DFT results

crystal  system  method  remark  C_Q (e²qQ/h) of ¹⁷O [MHz]  asymmetry η_Q of the quadrupole coupling tensor
amorphous InGaZnO4  O atom (bonded to 2 In, 1 Ga and 1 Zn; 2.61 Å from the defect) at an O vacancy holding two H (charge 0; as two H on metals; the missing O was bonded to 3 In and 1 Zn; nearest metals Zn at 1.9 Å, In at 2.2 Å, In at 2.2 Å, In at 2.3 Å and Zn at 3.0 Å)  r²SCAN  such values missed their lab check; a learned potential made the glass  1.63  0.11